When SnGe2Si (Cmcm) is calculated with r2SCAN meta-GGA, the bulk modulus is 66 GPa.